Computed values

According to LAK on r2SCAN geometries, an O atom (bonded to 3 In and 1 Ga at 1.88 to 2.32 Å) in amorphous InGaZnO₄ cooled from the melt at 270 K/ps (non-defective cell, melt-quench realization 8) (remark: such values missed their lab check; a learned potential made the glass; the sign means little, as η is near 1) has an oxygen-17 quadrupolar coupling C_Q of -1.93 MHz.